Computed values

crystal; space group; system; functional; remark; result
hexagonal CuLuSi; P63/mmc; Ca on the Lu site, 1 in 8; rev-vdW-DF2; doubtful: it includes the strain energy of another functional's geometry; ΔE_sub 0.58 eV
Li2TiF6; P-31m; O substituting for F, 5.56% O; DFT-PBEsol; -; "calculated largest eigenvalue gap in the neighborhood of the Fermi level 2.685 eV; calculated HOMO-LUMO energy gap ΔEHL 0.725 eV"